MoF₆ + GeH₄ → MoHF₅ + GeH₃F (gas-phase ligand exchange)
functional: r²SCAN-D4//ωB97X-D3(BJ)
remark: not checked against measurements
reaction enthalpy at 298 K: 87.5 kJ/mol

SiBr₄ + GeH₂ → GeH₂BrSiBr₃ (insertion, gas phase)
functional: PW6B95-D3(BJ)//ωB97X-D3(BJ)
reaction enthalpy at 298 K: -174.5 kJ/mol

protonolysis reaction RuHF₄(g) + H₂(g) → RuH₂F₃(g) + HF(g)
functional: ωB97M-V//ωB97X-D3(BJ)
remark: this method missed its lab check on transition metals' reaction enthalpies; a species has a lower, rearranged form; a species is a high-lying doublet, not what would really form
reaction enthalpy at 298 K: 74.4 kJ/mol
Gibbs energy of reaction at 100 °C and 1 bar: 62.5 kJ/mol
Gibbs energy of reaction at 200 °C and 1 bar: 59.7 kJ/mol
Gibbs energy of reaction at 300 °C and 1 bar: 57.1 kJ/mol
Gibbs energy of reaction at 400 °C and 1 bar: 54.6 kJ/mol

the gas-phase abstraction Rh(EtCp)(CO)2 + Br → Rh(cyclo[C(CHCH3)CHCHCHCH])(CO)2 + HBr
functional: PBE0-D3(BJ)//ωB97X-D3(BJ)
remark: the same calculation in ωB97M-V missed its lab check on transition metals' reaction enthalpies
reaction enthalpy at 298 K: -7.4 kJ/mol

the gas-phase silylation Co(Me-amd)2 + Si2H6 → Co(Me-amd)(SiH3) + SiH3N(C(CH3)(NCH3))(CH3), Me-amd: N,N'-dimethylacetamidinate
functional: r²SCAN-D4//ωB97X-D3(BJ)
remark: not checked against measurements
reaction enthalpy at 298 K: 73.8 kJ/mol

the gas-phase abstraction NiCl2 + SiCl3 → NiCl + SiCl4
functional: CCSD(T)//ωB97X-D3(BJ)
remark: the same calculation in ωB97M-V missed its lab check on transition metals' reaction enthalpies
reaction enthalpy at 298 K: -95.7 kJ/mol

gas-phase ligand exchange Cu(dmap)2 + BCl3 → Cu(dmap)Cl + BCl2OCH(CH2N(CH3)2)(CH3), dmap: 1-dimethylamino-2-propoxide
functional: ωB97M-V//ωB97X-D3(BJ)
remark: not checked against measurements
reaction enthalpy at 298 K: -132.8 kJ/mol
Gibbs energy of reaction at 100 °C and 1 bar: -139.2 kJ/mol
Gibbs energy of reaction at 200 °C and 1 bar: -141.2 kJ/mol
Gibbs energy of reaction at 300 °C and 1 bar: -143.2 kJ/mol
Gibbs energy of reaction at 400 °C and 1 bar: -145.3 kJ/mol

protonolysis reaction PtHF₅(g) + H₂(g) → PtH₂F₄(g) + HF(g)
functional: PW6B95-D3(BJ)//ωB97X-D3(BJ)
remark: the same calculation in ωB97M-V missed its lab check on transition metals' reaction enthalpies; a species has a lower, rearranged form; strong spin-orbit coupling is left out
reaction enthalpy at 298 K: -461.8 kJ/mol

the gas-phase protolysis Ta(OH)2F3 + H2O → Ta(OH)3F2 + HF
functional: CCSD(T)//ωB97X-D3(BJ)
remark: the same calculation in ωB97M-V missed its lab check on transition metals' reaction enthalpies
reaction enthalpy at 298 K: 34.4 kJ/mol

Zr(CH₃)₃Cl + Al(CH₃)₃ → Zr(CH₃)₄ + Al(CH₃)₂Cl (gas-phase ligand exchange)
functional: r²SCAN-D4//ωB97X-D3(BJ)
remark: not checked against measurements
reaction enthalpy at 298 K: 42.5 kJ/mol

vapor-phase protolysis NiCl₂ + (CH₃)₂NNH₂ -> Ni(CH₃N(CH₃)NH)Cl + HCl
functional: PBE0-D3(BJ)//ωB97X-D3(BJ)
remark: the same calculation in ωB97M-V missed its lab check on transition metals' reaction enthalpies; a ground state's spin is unsure
reaction enthalpy at 298 K: 39.1 kJ/mol

gas-phase protolysis Ti(NH2)CpCl2 + NH3 → Ti(NH2)2CpCl + HCl
functional: CCSD(T)//ωB97X-D3(BJ)
remark: the same calculation in ωB97M-V missed its lab check on transition metals' reaction enthalpies
reaction enthalpy at 298 K: 90.2 kJ/mol